Q: What does DFT (r2SCAN) give for orthorhombic Co5La2Ni5 (Pmmm)?
A: The plasma frequency ω_p is 3.54 eV, the square root of the mean-square Fermi velocity is 3.10 ×10⁵ m/s, the ρ·λ is 15.0 ×10⁻¹⁶ Ω m², the minimum unscreened plasma frequency is 3.13 eV, the max. plasma freq. is 4.04 eV and the figure of merit ρλ along the optimal transport axis is 12.3 ×10⁻¹⁶ Ω m².